Calculated properties

formula; symmetry; method; result
AgAuP3; C2/m; HSE06 + SOC; "smallest principal value of intrinsic σ/τ at room temperature 1.5e-05 ×10¹⁸ per Ω m s; smallest principal value of intrinsic σ/τ at 600 K 0.0089 ×10¹⁸ per Ω m s; smallest principal value of intrinsic σ/τ at 900 K 0.097 ×10¹⁸ per Ω m s"
LiPtGa2; Fm-3m; DFT (r2SCAN); "temperature coefficient of resistivity at room temperature 0.35 % per K; ρ(77 K) 2.1 μΩ·cm; resistivity of a 8 nm nanowire along the most favorable of the three axes at room temperature 24 μΩ·cm; current-weighted average electron MFP ⟨ℓ⟩ at room temperature 11 nm; Drude scattering time τ at room temperature 8.5 fs; electronic contribution to the thermal conductivity at room temperature (Wiedemann–Franz law) 68 W/m-K"